Computed values

VAuCu2Se4 (No. 164), (10-10) face by DFT (r2SCAN) -> E_vac − EF 5.72 eV